Simulation summary

Within r2SCAN meta-GGA, La4ZnNi3O10 [P-1] is found to have a net moment of 0.22 μB per atom.